DFT results

[PBEsol] Li8O6Ti (P63cm), neutral vacancy on the O sublattice (next to 6 Li and 1 Ti), 30 atoms per supercell: avg. 1NN radial relaxation around the defect (+ outward, − inward) = 0.112 Å, max. displacement of host atoms = 0.138 Å
[PBE] AgLi2NbS4 (P-42m) (remark: doubtful: the cell and its end members may not have kept one structure): Li3NbS4–Ag3NbS4 mixing energy (P-43m endmembers as reference) = -9.522 meV/atom